First-principles data

| Formula | Symmetry | Case | Functional | Remark | net spin magnetisation per cell [Bohr magnetons] | Largest local spin magnetic moment μ_spin [Bohr magnetons] |
|---|---|---|---|---|---|---|
| SnGeO₄ | No. 31 | substitutional In on the Sn site, 1/4 substitution | LDA | doubtful | 0.115 | 0.028 |
| Sr₂ZrSnO₆ | No. 87 | substitutional N on the O site (6-fold site), doped with 8.33% nitrogen | PBEsol | - | 1.001 | 0.485 |
| GaAlN₂ | No. 156 | substitutional Pb on the Ga site, 1/9 substitution | PBEsol | - | 0.926 | 0.129 |
| CaFeSi₂O₆ | No. 15 | substitutional N on the O site (site 1 of 3), doped with 8.33% nitrogen | AM05 | - | 9 | 3.832 |
| PbVO3 | P4mm | N substituting for O (1-fold site), 1 in 18 | PBE | - | 1 | 0.985 |
| LuInAsCl | - | neutral Cl vacancy in a sheet, 36-atom cell | WC | - | 1 | 0.230 |
| wurtzite cadmium telluride | No. 186 | neutral Cd monovacancy, supercell of 36 atoms | r2SCAN+D4 | doubtful | 0.494 | 0.052 |
| Al2PSb | P-4m2 | Ge substituting for Al, 1 in 16 | PBE | doubtful: the moment doesn't fit the electron count, so bands are partly filled on this k-mesh | 0.856 | 0.077 |
| Mg₂Cd₂SeTe₃ | No. 38 | substitutional Bi on the Se site, 1/4 substitution | PBE | doubtful | 0.332 | 0.084 |
| moganite (SiO2) | C2/c | N substituting for O (site 2 of 3), 8.33% N | AM05 | - | 1 | 0.702 |
| Mg₅ZnS₆ | No. 12 | neutral Mg-on-S antisite (next to 6 Mg), supercell of 24 atoms | PBEsol | doubtful | 0.163 | 0.012 |
| Mg2ZnO3 | Immm | As substituting for O (site 1 of 2), 6.67% As | r2SCAN+D4 | - | 1 | 0.286 |
| TaSbO₅ | No. 12 | neutral Ta monovacancy, supercell of 28 atoms | LDA | doubtful: the moment doesn't fit the electron count, so bands are partly filled on this k-mesh | 4.778 | 0.861 |
| Sc₂InAlN₄ | No. 8 | neutral Sc monovacancy (site 2 of 2), supercell of 32 atoms | PBE | doubtful: the moment doesn't fit the electron count, so bands are partly filled on this k-mesh | 1.803 | 0.288 |
| Ge₃Si₃N₈ | No. 5 | substitutional B on the Ge site (site 1 of 2), 1/6 substitution | SCAN | - | 1 | 0.093 |
| NaMnSb | No. 129 | substitutional Cr on the Mn site, 1/8 substitution | PBEsol | doubtful: the moment doesn't fit the electron count, so bands are partly filled on this k-mesh | 0.750 | 3.566 |